MS-B86bl gives the (110) surface of Zr3FeCu (space group C2/m) (9.1 Å film) a DOS within ~0.2 eV of EF of 1.009 states/eV per atom. SCAN+rVV10 predicts that InCu2Sc2 (space group P4/mbm) has a DOS within ~0.2 eV of EF of 0.701 states/eV per atom. optPBE-vdW gives the Zn2Ag8Sc(110) surface (space group C2/m) (4.0 Å film) a DOS within ~0.2 eV of EF of 0.520 states/eV per atom. HSE06 gives a thin (10-10)-oriented layer of Zn3NiZr2 (about 9 Å thick (on the ordered crystal's own axes), with Ag for the outermost Zn) a DOS within ~0.2 eV of EF of 0.479 states/eV per atom, an electron spin polarization in an energy window around EF of 1.96 % and a maximum atom-resolved spin moment of 0.808 Bohr magnetons. WC gives the Zr2N(10-10) surface (space group P-3m1) (14.1 Å film) a DOS within ~0.2 eV of EF of 1.107 states/eV per atom. LDA predicts that SnNiPdZr (space group F-43m) has a DOS within ~0.2 eV of EF of 0.527 states/eV per atom and a Fermi velocity averaged over the Fermi surface of 4.084 10⁵ m/s. OFR2 gives the (10-11) surface of TiAg2 (space group P6/mmm) (6.7 Å film) a DOS within ~0.2 eV of EF of 0.946 states/eV per atom. PBEsol gives the WHfO4(110) surface (space group I4_1md) (9.6 Å film) a DOS within ~0.2 eV of EF of 0.283 states/eV per atom.